Calculated properties

At the LDA level, RbGaH4 [F-43m, cubic] (biaxially strained by +1% in the (111) plane) shows a mean atomic volume of 16 Å^3/atom.
At the PBEsol level, Sc5TiW2Zn4 [I4mm, tetragonal] shows a D(E) averaged from about 0.4 eV below to about 0.4 eV above EF of 1.069 states/eV per atom and a Γ-point frequency of the computational cell's topmost phonon branch of 252.6 1/cm.
According to HSE06, ScTaO4 [C2/c, monoclinic] (biaxially strained by -1.2% in the (001) plane) has a cell parameter a of 6.675 Å, a b lattice parameter of 10.51 Å, a c lattice constant of 4.929 Å, a ρ of 7.387 g/cm^3, an average distance from each atom to its closest neighbor of 1.934 Å and a shortest Sc–neighbor distance in the first coordination shell of 2.109 Å.
At the PBE0 level, chalcopyrite ZnGeP2 [I-42d] shows a calculated band gap of 2.6 eV. In the lab, it shows a band gap of 2.2 eV.
At the r²SCAN+rVV10 level, HfNb5Au2 [P-4m2, tetragonal] shows a mean atomic volume of 18 Å^3/atom.
According to LDA, ordered BeS0.8Te0.2 [I-4m2, tetragonal] has a minimum optical phonon frequency ω_min at the Γ point (imaginary modes negative) of 96.25 1/cm, a mean clamped-ion dielectric constant of 5.991, an orientationally averaged refractive index in the long-wavelength limit of 2.448 and a refractive index difference ne − no of -0.025.
According to r²SCAN, Ni5Ge [C2/m, monoclinic] has a magnetic moment per atom of 0.3 Bohr magnetons per atom.
At the r²SCAN level, Sc4S [R-3m, rhombohedral] (at a pressure of 2 GPa) shows a D(E) averaged from about 0.2 eV below to about 0.2 eV above EF of 1.199 states/eV per atom.